crystal & theory & height of Cu above the clean surface's top atoms [Å] & displacement of Cu from the lattice site [Å] & distance from Cu to the nearest Si [Å] & distance from Cu to the nearest Mo [Å] & Bader charge of Cu [e] & largest displacement of a host atom [Å] \\
\hline
Cu substituting for one Si atom at a depth of 4.4 Å in Si-terminated tetragonal MoSi2(112) & rev-vdW-DF2 & -4.33 & 0.05 & 2.52 & 2.68 & -0.18 & 0.20 \\